At the r2SCAN+U level, CsCoFeF₇ (P4mm) shows a net magnetic moment of 0.00 μB/atom.
According to r2SCAN+rVV10, Te₁₅Br₂Cl₂ (P1) has a density of 5.35 g/cm³, an energy above competing phases of 64 meV/atom and a cohesive energy of 2.38 eV/atom.
At the DFT-HSE06 level, K₂CoO₃ (Cmcm) shows a volume of 18.2 Å³/atom.
According to DFT-r2SCAN, Mn₂Fe₂Ge (I4/mmm) has a largest atomic moment of 3.42 μB, a magnetisation of 0.00 T, a size of the spin polarisation at Fermi level of 0.0 % and a lead of parallel spins over the best other order of -142 meV per magnetic atom.
According to DFT-HSE06, CaScO2Cl (C2/m) has a formation energy of -3.24 eV/atom.
At the DFT-PBE level, NpSiO4 (I41/amd) shows a formation energy of -2.87 eV/atom.
According to r2SCAN+rVV10, Na₂Be₂GeSe (Pmma) has a net magnetic moment of 0.00 μB/atom.
According to DFT-HSE06, CsBF₄ (P4/n) has a net magnetic moment of 0.00 μB/atom.
According to r2SCAN+U, Rb₂KFeF₅ (Ima2) has a formation energy of -2.83 eV/atom.
According to DFT-r2SCAN, EuSi (Cmcm) has a density of 5.99 g/cm³, a cohesive energy of 4.10 eV/atom and a states at Fermi level of 0.82 per eV per atom. As measured, it has a density of 5.693 g/cm³ (X-ray).
At the DFT-PBE level, V₂WReB₄ (Imm2) shows a net magnetic moment of 0.00 μB/atom.
At the DFT-HSE06 level, LiLuTeSe (R3m) shows a formation energy of -1.63 eV/atom.